intermetallic IrPtAg (P4/nmm) / r2SCAN / plasma frequency ω_p 5.88 eV / rms electron group velocity at E_F 5.78 ×10⁵ m/s / λ × ρ_0 8.93 ×10⁻¹⁶ Ω m² / minimum unscreened plasma frequency 4.62 eV / plasma frequency along the direction where it is highest 6.42 eV / product of resistivity and electron mean free path along the most favourable axis 7.18 ×10⁻¹⁶ Ω m²
intermetallic ScIr6Al5 (Immm) / r2SCAN / plasma frequency ω_p 3.38 eV / rms electron group velocity at E_F 6.24 ×10⁵ m/s / λ × ρ_0 30.7 ×10⁻¹⁶ Ω m² / minimum unscreened plasma frequency 3.23 eV / plasma frequency along the direction where it is highest 3.56 eV / product of resistivity and electron mean free path along the most favourable axis 26.1 ×10⁻¹⁶ Ω m²
silver manganese sulfide (Ag3MnS4) (I-42m) / r2SCAN / plasma frequency ω_p 1.40 eV / rms electron group velocity at E_F 2.23 ×10⁵ m/s / λ × ρ_0 59.7 ×10⁻¹⁶ Ω m² / minimum unscreened plasma frequency 1.36 eV / plasma frequency along the direction where it is highest 1.48 eV / product of resistivity and electron mean free path along the most favourable axis 56.9 ×10⁻¹⁶ Ω m²
intermetallic BaRhZnIn (R3m) / r2SCAN / plasma frequency ω_p 3.64 eV / rms electron group velocity at E_F 3.88 ×10⁵ m/s / λ × ρ_0 17.5 ×10⁻¹⁶ Ω m² / minimum unscreened plasma frequency 2.15 eV / plasma frequency along the direction where it is highest 4.20 eV / product of resistivity and electron mean free path along the most favourable axis 14.9 ×10⁻¹⁶ Ω m²
Li2MnVSe4 (P2/m) / r2SCAN / plasma frequency ω_p 1.66 eV / rms electron group velocity at E_F 2.53 ×10⁵ m/s / λ × ρ_0 49.0 ×10⁻¹⁶ Ω m² / minimum unscreened plasma frequency 1.40 eV / plasma frequency along the direction where it is highest 1.99 eV / product of resistivity and electron mean free path along the most favourable axis 37.5 ×10⁻¹⁶ Ω m²
lanthanum zinc germanide (La3Zn2Ge4) (C2/m) / r2SCAN / plasma frequency ω_p 2.44 eV / rms electron group velocity at E_F 4.03 ×10⁵ m/s / λ × ρ_0 36.5 ×10⁻¹⁶ Ω m² / minimum unscreened plasma frequency 1.90 eV / plasma frequency along the direction where it is highest 2.83 eV / product of resistivity and electron mean free path along the most favourable axis 30.9 ×10⁻¹⁶ Ω m²
intermetallic LaPd2In (Pmma) / r2SCAN / plasma frequency ω_p 4.20 eV / rms electron group velocity at E_F 6.24 ×10⁵ m/s / λ × ρ_0 18.0 ×10⁻¹⁶ Ω m² / minimum unscreened plasma frequency 3.62 eV / plasma frequency along the direction where it is highest 4.84 eV / product of resistivity and electron mean free path along the most favourable axis 14.0 ×10⁻¹⁶ Ω m²
intermetallic Au2CuIn (I-4m2) / r2SCAN / plasma frequency ω_p 7.87 eV / rms electron group velocity at E_F 12.0 ×10⁵ m/s / λ × ρ_0 9.81 ×10⁻¹⁶ Ω m² / minimum unscreened plasma frequency 7.22 eV / plasma frequency along the direction where it is highest 8.17 eV / product of resistivity and electron mean free path along the most favourable axis 9.36 ×10⁻¹⁶ Ω m²